First-principles data

When YAgBr4 (C2/m) is calculated with r2SCAN+SOC, the spin-orbit-induced spin splitting in the valence band is 0.00 meV, the valence-band spin-splitting coefficient α is 0.00 eV Å, the CB spin splitting is 0.00 meV and the spin-splitting coefficient α_CB is 0.00 eV Å.
We ran r2SCAN+SOC on BeBrCl (Ima2) and found that its spin-orbit-induced spin splitting in the valence band is 11 meV, its valence-band spin-splitting coefficient α is 0.09 eV Å and its CB spin splitting is 0.00 meV.
When SrCa₈Sb₆ (R3̄) is calculated with r2SCAN+SOC, the spin-orbit-induced spin splitting in the valence band is 0.00 meV, the valence-band spin-splitting coefficient α is 0.00 eV Å, the CB spin splitting is 0.00 meV and the spin-splitting coefficient α_CB is 0.00 eV Å.
We ran r2SCAN+SOC on BaMg₂As₂ (Pnma) and found that its spin-orbit-induced spin splitting in the valence band is 0.00 meV, its valence-band spin-splitting coefficient α is 0.00 eV Å, its CB spin splitting is 0.00 meV and its spin-splitting coefficient α_CB is 0.00 eV Å.
We ran r2SCAN+SOC on NaInP2S7 (C2) and found that its spin-orbit-induced spin splitting in the valence band is 0.00 meV and its CB spin splitting is 1 meV.
We ran r2SCAN+SOC on RbGeF₅ (P4/mmm) and found that its spin-orbit-induced spin splitting in the valence band is 0.00 meV, its valence-band spin-splitting coefficient α is 0.00 eV Å, its CB spin splitting is 0.00 meV and its spin-splitting coefficient α_CB is 0.00 eV Å.
When Y₃SbO₃ (C2/m) is calculated with r2SCAN+SOC, the spin-orbit-induced spin splitting in the valence band is 0.00 meV, the valence-band spin-splitting coefficient α is 0.00 eV Å, the CB spin splitting is 0.00 meV and the spin-splitting coefficient α_CB is 0.00 eV Å.
We ran r2SCAN+SOC on Rb4H2S (I41/amd) and found that its spin-orbit-induced spin splitting in the valence band is 0.00 meV, its valence-band spin-splitting coefficient α is 0.00 eV Å, its CB spin splitting is 0.00 meV and its spin-splitting coefficient α_CB is 0.00 eV Å.
When Cs₃BaMg₂H₉ (P3̄m1) is calculated with r2SCAN+SOC, the spin-orbit-induced spin splitting in the valence band is 0.00 meV, the valence-band spin-splitting coefficient α is 0.00 eV Å, the CB spin splitting is 0.00 meV and the spin-splitting coefficient α_CB is 0.00 eV Å.
When C₁₄H₉ClF₂O₂S (P1̄) is calculated with r2SCAN+SOC, the spin-orbit-induced spin splitting in the valence band is 0.00 meV, the valence-band spin-splitting coefficient α is 0.00 eV Å, the CB spin splitting is 0.00 meV and the spin-splitting coefficient α_CB is 0.00 eV Å.
When YPaN₂Te (I4mm) is calculated with r2SCAN+SOC, the spin-orbit-induced spin splitting in the valence band is 0.00 meV, the valence-band spin-splitting coefficient α is 0.13 eV Å and the CB spin splitting is 160 meV.
When α-thorium(IV) chloride is calculated with r2SCAN+SOC, the spin-orbit-induced spin splitting in the valence band is 0.00 meV, the valence-band spin-splitting coefficient α is 0.00 eV Å, the CB spin splitting is 0.00 meV and the spin-splitting coefficient α_CB is 0.00 eV Å.